## CuZr2 (space group I4/mmm), (001) surface, 11.0 Å film
LDA results
remark: doubtful: it includes the strain energy of another functional's geometry
surface energy γ: 2.40 J/m^2